Calculated properties

Q: What does PBEsol give for the Vac_S⁰ defect (next to 4 Hg) in cadmium mercury sulfide CdHg₂S₃ [I-4m2, tetragonal] (30-atom cell, from the pure elements)?
A: The energy of formation is 1.49 eV.

Q: What does r2SCAN give for TaTiV2Si2 [P4mm]?
A: The cell volume per atom is 14.4 Å³ per atom.

Task: estimate the GAM result for SnSbAs₂ [R3m, rhombohedral] (remark: doubtful: the average over energy may be far from the value at the Fermi level itself, and can even change the other way).
Answer: DOS within ~0.4 eV of EF 0.423 states/eV per atom

Task: estimate the HSE06 result for the Rh_Y defect in Y₂C₃N₆ [P-1, triclinic] (1 in 6) (remark: doubtful: it includes the strain energy of another functional's geometry).
Answer: substitution energy 7.87 eV

Task: estimate the PET-OMat-S (machine-learned potential) result for the Ta-V-Rh-Ni compound Ta₃V₃RhNi [R3, rhombohedral].
Answer: S-wave velocity of the polycrystalline material 2.697 km/s and θD^el 364.1 K

Q: What does SCAN+rVV10 give for a sheet of HBiSe₂O₆ [Cc, monoclinic] (1 layer)?
A: The theoretical direct gap Eg,dir is 4.415 eV.

Q: What does LDA give for the (11-20) surface of Y2SnC [P63/mmc] (7.2 Å film)?
A: The work function Φ is 2.57 eV.

Task: estimate the HSE06 result for the (11-20) surface of Hf3RhS6 [R-3] (12.1 Å film) (remark: doubtful: it includes the strain energy of another functional's geometry).
Answer: γ_surf 0.53 J m⁻²

Task: estimate the PBEsol result for chalcopyrite ZnGeN₂.
Answer: conduction-band effective mass 0.17 m₀

Task: estimate the EV93 result for the Bi_Pb defect in lanthanum lead titanium oxide La₂PbTiO₆ [R3, rhombohedral] (1 in 4).
Answer: total spin magnetic moment of the cell 0.993 μB and maximum atom-resolved spin moment 0.361 μB

Task: estimate the EAM (force field) result for the Ni-Al compound NiAl₅ [P4/mmm, tetragonal].
Answer: bulk modulus B0 97 GPa

Q: What does r2SCAN give for reidite (ZrSiO₄)?
A: The a-axis length is 4.739 Å and the unit-cell edge length c is 10.53 Å.
As measured, ZrSiO4 (I41/a) has a = 4.734 Å (scheelite).